Calculated properties

gas-phase dissociation InMe2(hfac) → InMe(hfac) + CH3, hfac: hexafluoroacetylacetonato by PBE0-D3(BJ)//ωB97X-D3(BJ) (remark: not checked against measurements) -> bond dissociation energy at 0 K 2.72 eV
Mn2(CO)10/α-cristobalite SiO2(101), single-silanol density 4.9 nm⁻², coverage 0.61 per nm², intact by r2SCAN+rVV10 -> net Bader charge on the adsorbate -0.01 e, vacuum level shift on adsorption -0.16 eV
hydroxylated monoclinic HfO2(-111), with 2.3 terminal OH and 2.3 bridging OH per nm², S atom (in CH3O3S; bonded to 3 O and C) of the adsorbed product of the step OH* + MeSO3H → O3SMe* + H2O, coverage 0.76 per nm² by HSE06 ΔSCF on r2SCAN+rVV10 geometries (remark: its lab check passed, but had no case like this; the product may have lower forms) -> core-level S 2p3/2 binding energy (from the vacuum level of the adsorbate-free surface, calibrated to one measured line) 174.07 eV
wurtzite zinc monoxide, silver on the zinc site (Ag(Zn)), net spin 2 μB at charge +1 and 1 μB at charge 0 by HISS (remark: such values missed their lab check) -> emission width at 0 K (electron capture at charge +1) 0.37 eV